Calculated properties

Task: estimate the PBEsol result for Zr6CoGa2 (P-62m).
Answer: density of states within about 0.4 eV of the Fermi level 1.058 states/eV per atom

Q: What does r2SCAN give for a tin-for-aluminum substitution (2-fold site) in BaNi2Al9 (P6/mmm) (1 out of 18)?
A: The density of states within about 0.4 eV of the Fermi level is 0.364 states/eV per atom.

Q: What does PBEsol give for a selenium-for-oxygen substitution in MgSc2ZrO (P2/m) (1 out of 6)?
A: The density of states within about 0.4 eV of the Fermi level is 0.675 states/eV per atom.

Q: What does optPBE-vdW give for HfTi3Cr2Ir2 (I4mm)?
A: The density of states within about 0.4 eV of the Fermi level is 0.837 states/eV per atom and the energy of mixing from Hf2CrIr and Ti2CrIr in the P4/mmm structure is 25.92 meV/atom.